{"formula": "tetragonal Ta₁₂Os₃Ir", "sg": "I4/mmm", "xc": "MACE-MPA-0 (machine-learned potential)", "remark": "without LO-TO splitting", "top optical phonon [cm⁻¹]": 193}
{"formula": "Sc4PdAg3", "sg": "P4/mmm", "xc": "DFT-HSE06", "remark": "without LO-TO splitting", "top optical phonon [cm⁻¹]": 239}
{"formula": "hexagonal ReMoP₂", "sg": "P6₃/mmc", "xc": "DFT-PBEsol", "remark": "without LO-TO splitting", "top optical phonon [cm⁻¹]": 446}
{"formula": "Zn2Si2Bi3Sb", "sg": "C2", "xc": "DFT-PBEsol", "remark": "without LO-TO splitting", "top optical phonon [cm⁻¹]": 311}
{"formula": "tetragonal BaAuP", "sg": "I4̄m2", "xc": "DFT-HSE06", "remark": "without LO-TO splitting", "top optical phonon [cm⁻¹]": 320}
{"formula": "orthorhombic C₂H₂N₂S₂", "sg": "Pbca", "case": "at 1.5 GPa", "xc": "r²SCAN+D3(BJ)", "remark": "without LO-TO splitting", "top optical phonon [cm⁻¹]": 3191}
{"formula": "K2Ru4As3P", "sg": "Amm2", "xc": "SevenNet-l3i5 (machine-learned potential)", "remark": "without LO-TO splitting", "top optical phonon [cm⁻¹]": 321}
{"formula": "monoclinic Co₃Ni₃Cu", "sg": "Cm", "xc": "MACE-MPA-0 (machine-learned potential)", "remark": "without LO-TO splitting", "top optical phonon [cm⁻¹]": 260}
{"formula": "Sc2Ni2Ge3", "sg": "Cmcm", "xc": "PET-OMat-S (machine-learned potential)", "remark": "without LO-TO splitting", "top optical phonon [cm⁻¹]": 288}
{"formula": "B2 RuGa", "sg": "Pm-3m", "case": "+1.5% biaxial strain in the (001) plane", "xc": "DFT-r2SCAN", "remark": "doubtful: the result may have an error that comes from the set-up or the analysis; without LO-TO splitting", "top optical phonon [cm⁻¹]": 212}
{"formula": "tetragonal LaIr₂Zn₂", "sg": "I4/mmm", "xc": "DFT-PBEsol", "remark": "without LO-TO splitting", "top optical phonon [cm⁻¹]": 241}
{"formula": "tetragonal CeNiAs₂", "sg": "P4/nmm", "xc": "PET-OMat-S (machine-learned potential)", "remark": "without LO-TO splitting", "top optical phonon [cm⁻¹]": 227}